DFT results

## antimony triselenide [P2_1/c], 2D form, 1-layer slab
TM results
electron affinity: 3.8 eV
observed: Sb2Se3 (Pnma): electron affinity 4.15 eV

## ordered Cd0.5Zn0.5Se0.75Te0.25 [R3m], (11-20)-oriented surface, film thickness 8.4 Å
HSE06 hybrid DFT results
electron affinity: 3.8 eV

## Pd3V2S8 [P-3m1], 2D form, 3 layers thick
mBEEF results
electron affinity: 5.6 eV

## ordered AlP0.25As0.75 [P3m1], (11-20)-oriented surface, film thickness 4.0 Å
HISS results
electron affinity: 3.4 eV

## Li3As [P63/mmc], (0001) surface, 15.6 Å film
PBEsol+D3(BJ) results
electron affinity: 1.8 eV

## Zn2CdS3 [Cmc2_1], (110)-oriented surface, film thickness 17.5 Å
DFT-LDA results
electron affinity: 4.3 eV

## Ba2Zn2SiSn [P-6m2], (11-20) surface, 9.0 Å film
HSE06 hybrid DFT results
electron affinity: 2.8 eV

## ordered In0.2Ga0.8P0.8Sb0.2 [Imm2], (100)-oriented surface, film thickness 4.0 Å
r2SCAN meta-GGA results
electron affinity: 3.7 eV